DFT results

AlIn2Ga2P5 (I-4m2) by GFN1-xTB (tight binding) => bulk modulus 72 GPa
ordered Ge0.5Si2.5N4 (Pm, No. 6), O_N center (site 7 of 8), 1-in-16 replacement by PBEsol => substitution energy 0.95 eV
Al2CTe (R3m) by PBEsol => unit-cell parameter a 3.627 Å, c 19.98 Å, crystal density 4.237 g cm⁻³, average nearest-neighbor distance 2.144 Å, minimum interatomic distance 1.937 Å
FeNi(100) surface (C2/m, No. 12), 16.5-Å-thick slab by r2SCAN => E_vac − EF 4.87 eV
Sc5YN6(100) surface (C2/m, No. 12), 13.8-Å-thick slab by PBE => average nearest-neighbor distance 2.241 Å, slab thickness between the outermost nuclei 11.51 Å, minimum interatomic distance 2.191 Å
AlIn2N3 (Cmc21, No. 36) by AM05 => computed maximum gap around the Fermi energy 0.524 eV, computed energy gap between occupied and unoccupied states 0.524 eV
Al4Ni3(001) surface (C2/m, No. 12), 9.0-Å-thick slab by RPBE => density of states within about 0.2 eV of the Fermi energy 0.555 states/eV per atom
WAs (I41md, No. 109) by LDA => formation energy from the elements 0.10 eV per atom
alpha-cristobalite SiO2 (P41212, No. 92), neutral F_i center, supercell size: 24 atoms, chemical potential limit: O-rich by PBE (remark: doubtful: it includes the strain energy of another functional's geometry) => formation energy E_f 0.74 eV
AlIn2ScO6 (R3, No. 146) by PBEsol => C44 84.32 GPa, Poisson's ratio (Hill) 0.295, speed of sound (longitudinal, polycrystalline) 7.093 km/s, isotropic aggregate VS 3.823 km/s, elastic-constant Debye temperature TD 567.4 K
TiBaO3 (Pm, No. 6), neutral H_i center, 30-site supercell by LDA (remark: doubtful: the cells may differ in a second way, such as a distortion that only some of them made, so their differences needn't come from the stated change) => computed maximum gap around the Fermi energy 1.929 eV; vs experiment: TiBaO3 (P4mm): band gap = 3.2 eV (undoped)
ordered BiSbSe1.5Te1.5 (Pm, No. 6) by r2SCAN0 => computed E_gap 1.48 eV